According to LAK on r²SCAN geometries, GaN (hexagonal, P63mc) with 6.25% Ge occupancy on the N site (2.7×10²¹ cm⁻³) (neutral dopants in a periodic supercell, undoped r2SCAN lattice parameters, without SOC) (remark: not checked against measurements; the valence band edge is ill-defined) has a calculated mean energy of the third-lowest majority-spin impurity band in the gap (above the valence band edge) of 1.38 eV, a calculated bottom of the third-lowest majority-spin impurity band in the gap (above the valence band edge) of 0.75 eV, a calculated top of the third-lowest majority-spin impurity band in the gap (above the valence band edge) of 1.93 eV, a filling of the third-lowest majority-spin impurity band in the gap of 81 %, a share on Ge of the third-lowest majority-spin impurity band in the gap of 33 % and a share on Ge's neighbors of the third-lowest majority-spin impurity band in the gap of 29 %.